{"formula": "rhombohedral AlZn₃Sc₄", "sg": "R3̄m, rhombohedral", "xc": "PET-MAD-S 1.6 (machine-learned potential)", "K_0 [GPa]": 72}
{"formula": "Ba2SnPbO6", "sg": "C2/m", "case": "+2% uniaxial strain along [100], other dimensions held", "xc": "DD-r²SCANH", "calculated smallest direct gap [eV]": 1.682}
{"formula": "trigonal SnVS₂Se₂", "sg": "P3̄m1, trigonal", "xc": "HSE06 hybrid DFT", "remark": "doubtful: it includes the strain energy of another functional's geometry", "enthalpy of formation [eV atom⁻¹]": -0.6}
{"formula": "CsLiMgTe2", "sg": "I-4m2", "xc": "GW (G₀W₀@HSE06)", "calculated smallest direct gap [eV]": 4.203}
{"formula": "anatase (TiO₂)", "xc": "HSE06+BSE", "n at 589 nm including e–h interaction": 2.540, "lab value": "refractive index 2.55 (anatase, in air)"}
{"formula": "cubic WSi", "sg": "P2₁3, cubic", "xc": "DFT (PBEsol)", "K_0 [GPa]": 252}
{"formula": "monoclinic GaSc₂YN₄", "sg": "Pm, monoclinic", "case": "at the lattice parameters of YIn₂GaN₄", "xc": "r2SCAN meta-GGA", "remark": "without LO-TO splitting", "highest phonon wavenumber at q = 0 (without LO–TO splitting) [cm^-1]": 615}
{"formula": "Rb2CaCdF6", "sg": "Fm-3m", "xc": "r²SCAN+D3(BJ)", "reciprocal of the direction-averaged inverse hole effective mass [mₑ]": 1.604}
{"formula": "trigonal AlGaSc₂N₄", "sg": "P3m1, trigonal", "xc": "SevenNet-l3i5 (machine-learned potential)", "K_0 [GPa]": 160}
{"formula": "rhombohedral Bi₃SbSe₃Te₃", "sg": "R3m, rhombohedral", "xc": "optPBE-vdW", "electron effective mass [mₑ]": 0.14}
{"formula": "monoclinic Cu₃Rh₂IrMg₆", "sg": "C2/m, monoclinic", "case": "pressure: 6 GPa", "xc": "r2SCAN meta-GGA", "mean density of states in a window of roughly ±0.4 eV centred on E_F [states/eV per atom]": 0.306}
{"formula": "orthorhombic ordered Sn₀.₃₇₅Si₀.₁₂₅Ge₀.₅", "sg": "Amm2, orthorhombic", "xc": "TM", "V/N [Å3/atom]": 26}
{"formula": "triclinic PdS₂Cl₆", "sg": "P1̄, triclinic", "case": "pressure: 4 GPa", "xc": "HSE06+D3", "calculated smallest direct gap [eV]": 2.721}
{"formula": "cubic InVF₃", "sg": "Pm3̄m, cubic", "xc": "r2SCAN meta-GGA", "V/N [Å3/atom]": 15}
{"formula": "triclinic GaBrI₂", "sg": "P1̄, triclinic", "case": "pressure: 4 GPa", "xc": "HSE06+D3", "lattice parameter a [Å]": 6.620, "unit-cell edge length b [Å]": 6.845, "c-axis lattice parameter [Å]": 7.430, "crystallographic density D_x [g/cc]": 5.359, "average nearest-neighbor distance [Å]": 2.404, "shortest bond length from Br to its first coordination sphere [Å]": 2.280}
{"formula": "monoclinic V₂CaO₆", "sg": "C2/m, monoclinic", "case": "ε_[001] = +1%, uniaxial", "xc": "r2SCAN meta-GGA", "wavenumber of the lowest-lying optical phonon at the Brillouin zone centre (negative if imaginary) [cm^-1]": 111.9, "average high-frequency dielectric constant": 3.738, "static refractive index n(0) averaged over directions": 1.933}